{"compound": "TS2 of Ga–P bond oxidation by H₂O₂(aq), Ga(OH)₂(H₂O)–PH₂ model cluster of GaP", "system": "6 further explicit waters, etchant at 1 mol/L, multistep oxidation; at this point: H transfer", "method": "ωB97M-V/SMD//B3LYP-D4", "Wiberg bond index of the Ga–P bond to the leaving group": 0.80, "IAO charge on the central Ga atom [e]": 1.13, "partial charge on the leaving phosphorus from intrinsic atomic orbital analysis [e]": 0.06}